crystal & symmetry & system & method & calculated electronic band gap [eV] \\
\hline
Ba2Na2SeSF2 & Imma & - & HSE06 & 4.04 \\
PbBiO2F & P2_1/m & - & rVV10 & 2.10 \\
Y-Ir-In compound Y2IrIn & P4/mmm & (1 1 0) slab, 9.7 Å slab & HISS & 0.00 \\
RbK5As2 & P3m1 & (11-20) surface, 8.7 Å film & PBEsol & 0.00 \\
calcium niobium bismuth oxide (CaNbBi2O8) & Cmmm & (0 1 0) slab, 7.1 Å slab & mTASK & 0.00 \\
uranium nickel arsenide (UNi2As2) & P4/nmm & (1 0 0) slab, 4.1 Å slab & PBEsol & 0.00 \\
HfP2O6ClF & P3m1 & - & HSE06+D3 & 6.77 \\
BaCa3Au2O4Cl2 & Pm & - & HSE06 & 3.82 \\
magnesium platinum gallium silicide (Mg4Pt2GaSi) & P-6m2 & (11-20) slab, 4.3 Å slab & PBEsol & 0.00 \\
magnesium palladium fluoride (MgPdF4) & - & (010) film, thickness ≈ 13 Å, indexed as {110} in the underlying tetragonal cell, Br substituted for the outermost F & HSE06 & 0.00 \\
Mg-Sc-Ni compound MgSc3Ni2 & P4/mmm & (1 1 0) slab, 6.7 Å slab & HSE06 & 0.00 \\
Zr3C2N & - & (10-10) film, approximately 8 Å thick, {211} in cubic notation, with boron replacing the outermost carbon & HSE06 & 0.00 \\
yttrium zirconium arsenide (YZrAs) & I4/mmm & (1 0 0) slab, 6.1 Å slab & HSE06 & 0.00 \\
Ag2SbTe2Se & Cmc21 & - & r2SCAN+rVV10 & 0.00 \\
BaSrZnP2 & Cmc21 & (100) surface, 4.2 Å film & r2SCAN & 1.30 \\
Mg4GaSn & - & (101) film, about 11 Å thick ({111} on the underlying cubic axes), with Al for the outermost Mg & HSE06 & 0.00 \\